First-principles data

Crystal & Space group & System & Functional & Remark & Result \\
\hline
2-atom rhodium cluster supported on monolayer HfS$_2$ in the 1T phase & - & lowest-energy motif found, surface reactions not excluded & PBEsol & the same calculation in r2SCAN+rVV10 missed its lab check; it reacts with the surface, and a lower structure may well be missing & energy released per atom when isolated adatoms aggregate into the cluster (positive if exothermic) 0.58 eV; energy per metal atom referenced to the bulk phase of the metal 0.64 eV; energy released per atom on forming the adsorbed cluster from free gas-phase atoms (positive if exothermic) 6.03 eV \\
corundum (Al$_2$O$_3$) & - & C substitutional on O ($\mathrm{C_{O}}$), q = +4, C relaxed off-site to a vacancy–interstitial-like geometry, no electron–phonon scattering, defect density 1e20 cm⁻³, isotropic average & r2SCAN + T-matrix and Boltzmann transport & this method missed its lab check on dopants that give free carriers; the defect's scattering is probably a little low & lattice thermal conductivity κ$_L$ at 200 K 40.7 W/m·K; lattice thermal conductivity κ$_L$ at 400 K 19.6 W/m·K; lattice thermal conductivity κ$_L$ at 600 K 13.9 W/m·K \\
Br atom transfer from adsorbed AlBrI$_3$ to the Al-terminated Al$_3$Ti(110) surface, leaving AlI$_3$* & - & - & RPBE//rev-vdW-DF2 & this method puts whole depositions too far uphill & reaction energy with each species adsorbed separately -0.74 eV \\
an adlayer of atomic H on Mo(321) & - & 1.11 nm² cell & r2SCAN+rVV10//rev-vdW-DF2 & - & ΔE$_f$ per adsorbate at 0.9 nm^-2 vs. H$_2$(g), mean -0.90 eV; ΔE$_f$ per adsorbate at 2.7 nm^-2 vs. H$_2$(g), mean -0.87 eV; ΔE$_f$ per adsorbate at 5.4 nm^-2 vs. H$_2$(g), mean -0.86 eV; ΔE$_f$ per adsorbate at 8.1 nm^-2 vs. H$_2$(g), mean -0.86 eV; ΔE$_f$ per adsorbate at 10.8 nm^-2 vs. H$_2$(g), mean -0.84 eV; ΔE$_f$ per adsorbate at 13.5 nm^-2 vs. H$_2$(g), mean -0.78 eV \\
bare TiN(100) slab & - & inhibitor layer of butanethiol (bound by BuSH → C4H9S* + ½ H2), 1.78 nm² periodic slab model & optB88-vdW//r2SCAN+rVV10 & r2SCAN+rVV10 missed its lab check on layers' densities and losses & coverage-dependent reaction energy per added molecule (0 to 0.6 molecules per nm²) -1.49 eV; coverage-dependent reaction energy per added molecule (0.6 to 1.1 molecules per nm²) -1.61 eV; coverage-dependent reaction energy per added molecule (1.1 to 1.7 molecules per nm²) -1.62 eV; coverage-dependent reaction energy per added molecule (1.7 to 2.2 molecules per nm²) -1.82 eV; coverage-dependent reaction energy per added molecule (2.2 to 3.4 molecules per nm²) -1.52 eV; coverage-dependent reaction energy per added molecule (3.4 to 3.9 molecules per nm²) -1.15 eV \\
beta-Ga$_2$O$_3$ & C2/m & As in an interstitial position ($\mathrm{As_{i}}$) & r2SCAN with HSE06 band edges & a lower state may be missing & ZPL for capture of a valence-band hole (initial charge state +1) 2.61 eV; relaxation energy E$_{rel}$ (hole capture, initial charge +1) 1.51 eV; mean phonon energy ħω for hole capture at q = +1 42 meV; lower bound to the Huang-Rhys S factor for hole capture at a centre in charge state +1 35.6; classical NMP hole-capture barrier (initial charge state +1) 0.20 eV; free-to-bound emission linewidth at room temperature (hole capture in charge state +1) 0.72 eV \\
reaction SiH3SiHSiH3* → SiH3SiH* + SiH3* on Si/Ti-terminated C54-TiSi2(131) (axes a < b < c) & - & - & harmonic transition-state theory on rev-vdW-DF2 & this method missed its lab check on barriers; the saddle has no imaginary mode on a rigid slab; the barrier may be too low, as DFT didn't follow the whole path & log10 of the rate constant of the forward reaction in s⁻¹ at 200 °C 12.2; log10 of the rate constant of the forward reaction in s⁻¹ at 300 °C 12.3; log10 of the rate constant of the forward reaction in s⁻¹ at 400 °C 12.4 \\
GaMe3 adsorbed on bare monoclinic ZrO2(-111) & - & intact molecule, surface coverage 0.75 nm^-2 & r2SCAN+rVV10 & - & deformation energy of the surface 0.20 eV; adsorbate contribution to the deformation energy 0.29 eV; ΔE$_{int}$ of the deformed adsorbate and slab -2.06 eV; nonlocal vdW term of the adsorption energy -0.48 eV \\